* Li2HgSiS2Se2 (Fmm2): r²SCAN atomic volume 22.3 Å3/atom
* Ba₂Zn₂O₂SeTe (P3m1, #156): WC calculated bandgap energy 0.93 eV
* Ni3SnN (Pm-3m), +1.5% biaxial strain in the (111) plane: DFT-LDA average DOS within approximately ±0.2 eV of the Fermi level 0.776 states/eV per atom
* SnGe₃Se₃Te (Pm, #6), (001)-plane biaxial strain: -2.4%, cell clamped out of plane: HSE calculated lowest direct bandgap 0.866 eV
* TaW₄Nb (Cmm2, #35): vdW-DF (remark: doubtful: it includes the strain energy of another functional's geometry) heat of formation -0.01 eV atom⁻¹
* Ag₃Al (Cmmm, #65), in the Zn₃Al lattice: GGA-PBEsol (remark: doubtful) average band velocity magnitude at EF 9.723 10⁵ m/s
* TiTaCr4 (F-43m), +2% biaxial strain in the (110) plane: r2SCAN+rVV10 atomic volume 13.6 Å3/atom
* VMoSe3Te (P3m1): r2SCAN+rVV10 heat of formation -0.67 eV atom⁻¹